Calculated properties

formula  space group  system  functional  remark  result
rhombohedral Al2 Pd3 Zn2  R-3m, rhombohedral  (0001) surface plane, 13.6 Å film  r²SCAN-L  -  WF 4.19 eV
tetragonal B2 Co1 La1 Ru1  I-4m2, tetragonal  neutral boron vacancy (V<sub>B</sub>), 25-atom cell  r²SCAN  -  density of electronic states g(E) within roughly 0.4 eV on either side of the Fermi level 0.566 states/eV per atom
monoclinic As1 Au1 Sn1  C2, monoclinic  (100) surface plane, 6.7 Å film  LAK  -  WF 4.40 eV
KReBr6  R-3  Ru substituting for Re, 1 in 4  r²SCAN+SOC  -  highest atom-resolved orbital moment m<sub>L</sub> in absolute value 0.072 μ_B
tetragonal Al3 Co1 Ru2  I4/mmm, tetragonal  iron substitutional on cobalt (Fe<sub>Co</sub>), 25% Fe  mBEEF  doubtful  density of electronic states g(E) within roughly 0.4 eV on either side of the Fermi level 0.447 states/eV per atom
Ag2InGaGeO6  C2  -  GGA-PBEsol  -  polycrystalline P-wave velocity 4.895 km s⁻¹; transverse wave speed c<sub>T</sub> in a polycrystalline solid 2.294 km s⁻¹; Debye characteristic temperature from elastic data 322.1 K
orthorhombic ordered Mg<sub>0.375</sub>Zn<sub>0.625</sub>O  Fmm2, orthorhombic  indium substitutional on magnesium (In<sub>Mg</sub>) (site 2 of 2), 1 in 6  LDA+U  -  calculated maximum gap around the Fermi energy 1.696 eV; calculated gap between the highest occupied and lowest unoccupied levels 0.000 eV
tetragonal La2 Ni3 Si4 Zn1  P-4m2, tetragonal  neutral silicon vacancy (V<sub>Si</sub>) (site 3 of 3), 30-atom cell  GGA-PBEsol  -  density of electronic states g(E) within roughly 0.4 eV on either side of the Fermi level 0.520 states/eV per atom
tetragonal P1 Sn1 Sr4  P4/mmm, tetragonal  (101) surface plane, 8.7 Å film  HSE  -  WF 1.87 eV
orthorhombic Al2 Au1 Mg8  Immm, orthorhombic  -  r²SCAN  -  atomic volume 20.5 Å³ per atom
monoclinic Cu6 Ga5 Hf3  C2/m, monoclinic  neutral gallium vacancy (V<sub>Ga</sub>) (5-fold site), 28-atom cell  r²SCAN+SOC  -  density of electronic states g(E) within roughly 0.4 eV on either side of the Fermi level 0.420 states/eV per atom
trigonal Ba1 Mn1 O6 Pt1  P312, trigonal  neutral platinum antisite on the manganese site (Pt<sub>Mn</sub>), 54-atom cell  GGA-PBEsol  doubtful: the moment doesn't fit the electron count, so bands are partly filled on this k-mesh  calculated gap between the highest occupied and lowest unoccupied levels 0.000 eV
orthorhombic Cl1 Cs1 F2  Pnnm, orthorhombic  -  GGA-PBEsol  -  transverse wave speed c<sub>T</sub> in a polycrystalline solid 0.981 km s⁻¹; Debye characteristic temperature from elastic data 111.0 K
tetragonal Ag2 Al6 Co3 Ni1  I4mm, tetragonal  -  MACE-MPA-0 (machine-learned potential)  -  transverse wave speed c<sub>T</sub> in a polycrystalline solid 2.938 km s⁻¹; Debye characteristic temperature from elastic data 415.5 K
tetragonal Fe1 Na1 P1  P4/nmm, tetragonal  (100) surface plane, 11.3 Å film  r²SCAN  doubtful  surface energy γ 0.63 J/m²
cubic F6 Fe1 Fr3  Fm-3m, cubic  -  r²SCAN  -  hole effective mass m<sub>h</sub>* harmonically averaged over directions 1.649 m_0; max. atomic spin moment m<sub>s</sub> 4.174 μ_B
MnPt3O8  R-3m  sheet, 1 layer  rVV10  not the ground state  net magnetic moment μ 0.25 μ_B/atom
TaNbC  Pmc21  -  GGA-PBEsol  -  density of electronic states g(E) within roughly 0.4 eV on either side of the Fermi level 0.353 states/eV per atom; Voigt–Reuss–Hill shear modulus 142.0 GPa; Young's modulus (Voigt–Reuss–Hill average) 360.1 GPa; highest Gamma-point phonon wavenumber of the calculated cell 693.5 cm⁻¹; mixing energy relative to Nb<sub>2</sub>C and Ta<sub>2</sub>C in the Pnma structure -2.160 meV per atom; ν<sub>H</sub> 0.268
monoclinic ZrO<sub>2</sub>  P2<sub>1</sub>/c, monoclinic  tin substitutional on zirconium (Sn<sub>Zr</sub>), 1 in 8  r²SCAN+rVV10  -  substitution energy E<sub>sub</sub> 6.08 eV
K2HgCl4  C2/m  (010) surface, 6.2 Å film  HSE  -  surface energy γ 0.16 J/m²
TiIr2  Cmmm  (100) surface, 7.7 Å film  HSE  -  calculated band-gap energy 0.00 eV
rhombohedral Ni1 Pd2 Sc4 Zn1  R-3m, rhombohedral  -  GGA-PBEsol  -  heat of formation -0.65 eV atom⁻¹
MnBi2S4  I41/amd  -  HSE  -  calculated maximum gap around the Fermi energy 2.094 eV; calculated gap between the highest occupied and lowest unoccupied levels 2.094 eV; max. atomic spin moment m<sub>s</sub> 4.333 μ_B
tetragonal Pd5 Sc1 Te1  P4/mmm, tetragonal  chlorine substitutional on tellurium (Cl<sub>Te</sub>), 1 in 4  r²SCAN-L  -  density of electronic states g(E) within roughly 0.4 eV on either side of the Fermi level 0.396 states/eV per atom
tetragonal ordered Mg<sub>0.5</sub>Zn<sub>0.5</sub>S  I-42d, tetragonal  (110) surface plane, 5.9 Å film  HSE  -  calculated minimum direct band gap 3.908 eV
H3OBr  R3m  sheet, 1 layer  r²SCAN+rVV10  -  calculated band-gap energy 6.00 eV
tetragonal Ta4 W3  I4/mmm, tetragonal  -  HSE  -  density of electronic states g(E) within roughly 0.4 eV on either side of the Fermi level 0.702 states/eV per atom
CaPtAl  P4/nmm  -  HSEsol  -  density of electronic states g(E) within roughly 0.4 eV on either side of the Fermi level 0.379 states/eV per atom
Ag5 Al1  -  (10-10)-cut slab, about 9 Å thick ({11-20} on the underlying hexagonal axes)  r²SCAN  doubtful  density of electronic states g(E) within roughly 0.2 eV on either side of the Fermi level 0.356 states/eV per atom
orthorhombic Eu1 Ir1 Sn2  Cmcm, orthorhombic  -  r²SCAN  -  net magnetic moment μ 1.73 μ_B/atom
ScVAu4  P4/mmm  (101) surface, 12.8 Å film  HSE  doubtful: it includes the strain energy of another functional's geometry  surface energy γ 1.59 J/m²
C3N  Cmmm  neutral C-on-N antisite, 32-atom cell  LDA  -  calculated gap between the highest occupied and lowest unoccupied levels 0.000 eV